Crystal  Space group  Case  Method  Remark  Result
a regular Ge-Ge bond near the interface of GeO2 on Ge(001) (model 2)  -  0.0 Å into the Ge from interface 1, total charge 0, reaction: Ge-Ge + H2O → Ge-OH + H-Ge  RPBE + transition-state theory with a kT/h prefactor  one path at one site in one model; the bonds that change differ from those named; not checked against measurements  log10(kf/s⁻¹) with zero-point energy correction at 125 °C -5.4; log10(kf/s⁻¹) with zero-point energy correction at 400 °C 2.3; log10(k_rev/s⁻¹) with zero-point energy correction at 125 °C 2.0; log10(k_rev/s⁻¹) with zero-point energy correction at 400 °C 6.7
monoclinic HfO₂  P2₁/c, monoclinic  Ba–Cu defect pair (Ba_Hf–Cuᵢ), charge 0, spin 1/2, about C1 symmetry, nucleus: Cu with 4 O at 1.90 to 1.93 Å and 2 Hf at 2.55 to 2.56 Å, part of the defect and with the most spin  PBEsol on HSE06 geometries  not checked against measurements  e²Qq/h for ⁶³Cu -11.6 MHz
clean Ru(0001)  -  surface Ru atom (bonded to 9 Ru, and to N and Zr of the adsorbate; 0.2 Å above the adsorbate-free surface's top heavy atom; one of 2 alike) beside intact adsorbed Zr(NEtMe)4, coverage 0.63 per nm²  r2SCAN ΔSCF on r2SCAN+rVV10 geometries  its lab check passed, but had no case like this  BE(Ru 3d5/2) relative to the Fermi edge with single-line experimental calibration 279.71 eV; Ru 3d5/2 CLS relative to the substrate component -0.28 eV; initial-state contribution to the Ru 3d5/2 core-level shift relative to the substrate peak -0.30 eV; Ru 3d5/2 XPS shift due to final-state effects, measured from the substrate's own peak 0.02 eV
bare CoSi2(111), ending in a Si-Co-Si trilayer  -  surface Co atom (bonded to 7 Si, and to I of the adsorbate; 0.5 Å below the adsorbate-free surface's top heavy atom) beside reacted HfI4 (split into HfI3 (on Co and Si) and I (on Co and Si)), coverage 0.91 per nm²  r2SCAN ΔSCF on r2SCAN+rVV10 geometries  its lab check passed, but had no case like this; its calibration, in a metal, may not carry over; other products may be lower  BE(Co 2p3/2) relative to the Fermi edge with single-line experimental calibration 778.31 eV
a-In–Ga–Zn–O with cation ratio In:Ga:Zn = 3:2:1  -  O atom (bonded to 3 In and 1 Ga at 1.98 to 2.29 Å), defect-free, quenched sample 3  LAK on r2SCAN geometries  such values missed their lab check; a learned potential made the glass  ¹⁷O NMR quadrupolar coupling parameter C_Q 3.13 MHz
CCHCHCC adsorbed on the Rh(211) surface precovered with 16.9 × 10^14 O atoms/cm²  -  1.07 nm² cell  rev-vdW-DF2  this method missed its lab check on clean surfaces; the surface itself rearranges; the layer rearranges into a higher form than its reference, and a lower one may exist; the layer has a lower arrangement that the search missed; may include a further rebuilding of the surface; the layer is metastable  E_form using CH₄ gas and H₂ gas as references 7.40 eV; ΔΔE_ads vs. clean surface (positive = weaker binding) 2.48 eV
an extra W atom in amorphous Zr2Al2O7  -  charge +3, mean over cells' lowest sites  r2SCAN  a learned potential made the glass  electrons lost by W according to Bader charge analysis 2.04 e; net magnetic moment (spin) 1 Bohr magnetons
an antiparallel bilayer of GaSe-type InS on ZrSe2 sliding from AbC AccA to AbC BaaB stacking  -  sites lettered from the bottom, anions in capitals, strained to a common lattice  rev-vdW-DF2  not checked against measurements; sensitive to the choice of valence shells  interlayer binding energy (in AbC AccA stacking) 17.49 meV/Å²; sliding barrier out of AbC AccA stacking 22.14 meV per unit cell; activation energy for interlayer sliding per unit area from AbC AccA stacking 1.750 meV/Å²; activation energy for interlayer sliding from AbC BaaB stacking 8.87 meV per unit cell; ideal interlayer shear strength for sliding from AbC AccA stacking 347 MPa
β-Si₃N₄(0001) with surface densities of 6.0 nm⁻² for NH₂ and 6.0 nm⁻² for NH  -  band of the symmetric C-H stretch of CH2 bonded to C and Ru (2 modes per cell) at the reacting site after the step Ru(dmbd)(CO)3 → Ru(dmbd)(CO)2* + CO (dmbd = 2,3-dimethylbutadiene), 1.5 nm² cell  r2SCAN+rVV10  the product may have lower forms  mean internuclear distance r of the bonds taking part in the stretch 1.087 Å; interatomic force constant along the bond axis, from the Cartesian Hessian 31.6 eV/Å²
monoclinic ZrO₂  -  Ti–vacancy defect pair (Ti_Zr–v_O), charge +2, on the O site with 3 Zr at 2.05 to 2.16 Å  r2SCAN  such values missed their lab check  initial-state shift in O 1s core-electron binding energy (ΔCEBE) from its perfect-crystal value, for a single atom 3.0 Å from the defect center 0.56 eV; initial-state shift in O 1s core-electron binding energy (ΔCEBE) from its perfect-crystal value, for a single atom 3.2 Å from the defect center 0.34 eV; initial-state chemical shift of the oxygen 1s binding energy, referenced to the perfect host, for the atom with the 3rd highest value among 3 distinct kinds located 3.3 Å from the centre of the defect 0.35 eV; initial-state O 1s core-level binding energy shift relative to the pristine crystal for an atom 3.3 Å from the defect center (2nd highest value among 3 inequivalent site types at that distance) 0.47 eV; initial-state O 1s BE shift vs. pristine bulk (one atom at 3.3 Å from the defect center, highest-valued of 3 distinct environments there) 0.80 eV; initial-state shift in O 1s core-electron binding energy (ΔCEBE) from its perfect-crystal value, for a single atom 5.3 Å from the defect center 0.67 eV
orthorhombic (Pca2_1) Hf₀.₅Zr₀.₅O₂(001) ferroelectric capacitor with Mo(110) electrodes at zero bias  -  8 cation planes thick, ordered alloy, bcc Mo strained to fit the film, abrupt single-domain model, polarization counted from cubic fluorite, with Sc in place of all the outermost cations and 1/2 O removed for each outermost cation at its top interface  RPBE on r2SCAN+rVV10 geometries  not checked against measurements  difference in average electron barrier height of the two interfaces (polarization up minus down) -0.82 eV; net energy change on reversing the polarization from down to up -0.41 J/m2
aluminum arsenide AlAs  -  vacancy-mediated N diffusion on the As sublattice, path: the lowest for long-range travel, charge -1  r2SCAN  not checked against measurements  lowest eigenvalue of the saddle-point elastic dipole tensor relative to the orientation-averaged ground state (positive for lattice expansion) -11.1 eV; intermediate principal component of the activation elastic dipole, saddle point minus orientation-averaged ground state (positive if it expands the crystal) -0.9 eV; largest principal value of the saddle-point elastic dipole tensor relative to the orientationally averaged ground-state dipole tensor (positive for lattice expansion) 13.3 eV
clean Ni(111)  -  ordered monolayer of the amine C4H11N (R-NH2 → RNH2*, R = butyl)  r2SCAN+rVV10 on rev-vdW-DF2 geometries  this kind of calculation missed its lab check  grafting density giving the lowest per-molecule energy (of 3.85, 4.81 and 5.5) 3.85 molecules/nm²
W  Im-3m  randomly placed Mo atoms on W sites, 6.0 per 100 lattice sites, atoms at rest, averaged over directions  PBEsol + Kubo-Greenwood  the extrapolation to zero broadening is over 20% unsure; may be somewhat high, as the method gives the perfect crystal a resistivity too; spin-orbit coupling, which is left out, would probably raise it  residual (zero-temperature) resistivity 0.47 uOhm cm; concentration-normalised residual resistivity of the defects 0.078 μΩ cm per % of sites
BeO  P63mc  wurtzite structure, in shear on (0001) along [2-1-10], other stresses relaxed  r2SCAN  -  lowest Christoffel eigenvalue ρv² over all propagation directions at 28% shear strain 23.7 GPa
bare GaN(10-10)  -  ordered monolayer of the phosphonic acid C12H24F3O3P (R-PO(OH)2 → RPO3H* + H*, R = 12,12,12-trifluorododecyl, H* on a surface anion), 4.06 molecules per nm², 2 per cell  rev-vdW-DF2  this kind of calculation missed its lab check; protons moved, so the layer isn't quite the equation's product  film thickness from the topmost atom of the uncoated substrate to the topmost atom of the monolayer, ignoring hydrogen 15.6 Å
additional N atom in a-Ta₅₀N₃₂O₁₈  -  mean over cells, without zero-point energy  RPBE on rescaled r2SCAN geometries  not checked against measurements; a site's energy may be too low, if the glass itself settled; a most stable site has a host atom moved to another place, and a lower one may have been missed; a cell of the glass isn't fully settled; the settled glass's own saddles weren't calculated, which makes the barrier unsure; an unconverged hop may be higher; exchange with the host's own atoms wasn't searched, and may be easier; for H in metallic glasses such barriers are mostly above the measured ones; a learned potential made the glass  activation barrier for diffusion 2.46 eV
titanium silicide Ti₅Si₃  P6₃/mcm, hexagonal  Si-site Cr, rich limits set by the pure elements or spontaneous vacancies, ignoring other compounds  PBEsol on r2SCAN geometries  not checked against measurements  heat of solution of bulk chromium at the Ti-rich limit 0.98 eV; heat of solution of bulk chromium at the Si-rich limit 3.22 eV
CH₃F adsorbate on Mo₅Si₃(110), Si-terminated  -  -  rev-vdW-DF2  -  ΔZPE_ads 0.02 eV; net atoms-in-molecules (AIM) charge of the adsorbate -0.05 e; adsorption-induced work function shift Δφ for a surface area of 1.01 nm² per adsorbate -0.44 eV; highest harmonic wavenumber of the adsorbate 3042 1/cm
vitreous La₂Hf₂O₇  -  reaction Hf-O + H2O → Hf-OH + H-O of one molecule with one Hf-O bond, at one 2.03 Å bond picked for a low transition state, with the attacked Hf bonded to 6 O, and the leaving O to 1 Hf and 3 La at angles of 87°, 95° and 96° to the bond, before the molecule comes  r2SCAN+rVV10  a learned potential made the glass  atoms-in-molecules (AIM) charge on the Hf undergoing attack 2.57 e; net Bader charge on the departing O -1.36 e
extra Co atom in amorphous sp²-bonded BN  -  Fermi level at mid-gap  HSE06 on r2SCAN geometries  not checked against measurements; the glass is a bond-switching model; no lower charge was tried; the guest binds to a flaw of the glass in some cells  lowest-energy charge state -1 e
NiAl  Pm-3m  Be on Ni's site  r2SCAN  not checked against measurements  heat of solution of beryllium (references: bulk Be and bulk Ni) 1.32 eV
diamond (C)  -  substitutional Y, charge 0, spin 1/2, about Cs symmetry  HSE06  -  total spin population on the C atoms 0.89 electrons; total spin population on the Y atoms 0.12 electrons
uncharged 180-degree domain wall in monolayer PbGeS₂ with the SnS structure (Pb and S below, Ge and S above)  -  started on a row with a lower metal, two walls per 10 cells  LDA  not checked against measurements; the wall may be at a saddle, and functionals differ widely  domain-wall energy per unit length (negative when stripes are favoured) 40.76 meV/Å; wall width w from the largest gradient between rows 4.2 Å; ratio of the peak polar displacement between domain walls to that of the monodomain layer 1.03
O₂* dissociation to 2 O* on CH₂CHCH₂/Ir(211) at a coverage of 1.8 CH₂CHCH₂/nm²  -  1.09 nm² cell  harmonic transition-state theory on r2SCAN+rVV10//rev-vdW-DF2  the same calculation in rev-vdW-DF2 missed its lab check on clean surfaces' barriers; no saddle was found on the path  log10 of the rate constant of the forward reaction in s⁻¹ at 200 °C 13.0; log10 of the rate constant of the forward reaction in s⁻¹ at 300 °C 13.1; log10 of the rate constant of the forward reaction in s⁻¹ at 400 °C 13.1; lg(k_rev/s⁻¹) at 300 °C, site-normalised, unit coverages -9.5
a-In–Ga–Zn–O with cation ratio In:Ga:Zn = 1:2:1  -  O atom (neighbours Ga at 2.00 Å (which has 6 O), Zn at 2.02 Å (4 O), In at 2.19 Å (6 O), In at 2.19 Å (5 O)), defect-free, quenched sample 8  r2SCAN  not checked against measurements; a learned potential made the glass  O 1s BE shift (initial state only) vs. mean O BE of the defect-free film -0.06 eV
amorphous oxide of In and Zn in the atomic ratio 1:1  -  O atom (bonded to 2 In and 2 Zn; 3.20 Å from the defect) at an O vacancy with one H 4.6 Å away (charge -1; as H on metal; the missing O was bonded to 3 In and 1 Zn; the metals nearest to the vacant site are In at 1.7 Å, In at 2.3 Å, In at 2.5 Å, In at 2.5 Å and Zn at 3.5 Å)  LAK on r2SCAN geometries  such values missed their lab check; a learned potential made the glass; it may ionize in a larger cell; metals trap two of the electrons, and in HSE06 such forms are almost never as stable as charge +1; the sign means little, as η is near 1  ¹⁷O NMR quadrupolar coupling parameter C_Q -1.76 MHz
Si2=N• dangling bond near the Si₃N₄/polar Al₀.₂₅Ga₀.₇₅N interfaces  -  2.4 Å into the amorphous Si3N4 from interface 2, the N face, (000-1), of Al0.25Ga0.75N against Si3N4, total charge 0, reaction: N-H + H′2 → N-H′ + HH′  r2SCAN + harmonic transition-state theory  one path at one site in one model; an end point may not be fully relaxed; more than one step, with one saddle converged; only H's modes are counted; no tunnelling; not checked against measurements  kH/kD for the forward reaction at 125 °C 2.1; kH/kD for the forward reaction at 400 °C 2.0
gaseous Zr(OMe)4(SMe2)  -  name: (dimethyl sulfide)tetramethoxozirconium  ωB97X-D3(BJ)  -  Hirshfeld charge of the zirconium atom 0.74 e; q_min (Hirshfeld, one OMe ligand) -0.25 e; most positive Hirshfeld partial charge on a single methoxide ligand -0.23 e; Hirshfeld charge on the dimethyl sulphide ligand 0.21 e
ordered Ga₀.₇₅Al₀.₂₅P  P-43m, cubic  Ga-site vanadium, an ordered alloy  HSE06  this method missed its lab check on levels  luminescence band width at 300 K for capture of a hole by the defect with charge -1 0.25 eV
amorphous In-Ga-Zn oxide (In:Ga:Zn = 2:1:1)  -  In atom (bonded to 5 O; 3.38 Å from the defect) at two interstitial H from a split H2 (charge 0; as one H on metal and a hydroxyl; the metals nearest to either H are In at 1.7 Å, Zn at 2.5 Å, Ga at 2.6 Å, In at 2.6 Å and Ga at 3.0 Å)  LAK on r2SCAN geometries  such values missed their lab check, which had only other elements; a learned potential made the glass; the structure isn't a minimum in HSE06  ¹¹⁵In NMR quadrupolar coupling parameter C_Q -500 MHz
F-covered Ge(111) with one adatom bound to each topmost Ge  -  etch step H(g) → H (on the site's neighbour Ge), with the surface's Ge-Ge parted (the first reaction of H• near the Ge-Ge back bond of (*Ge)3GeF), 1.25 nm² cell  r2SCAN+rVV10  a state is metallic, and so sensitive to the k-mesh  interatomic distance between the newly bonded Ge and H atoms in the product 1.54 Å